r2SCAN gives silicon dioxide (SiO2) in P3121 (alpha-quartz lattice, isotropic in-plane tensile strain on (0001), stress-free in the perpendicular direction) a strain energy at 0.8% biaxial strain of 0.4 meV per atom, a strain energy at 2% biaxial strain of 2.7 meV per atom, a strain energy at 4% biaxial strain of 10.5 meV per atom, a strain energy at 5% biaxial strain of 16.1 meV per atom, a strain energy at 5.5% biaxial strain of 19.3 meV per atom and a strain energy at 6% biaxial strain of 22.7 meV per atom.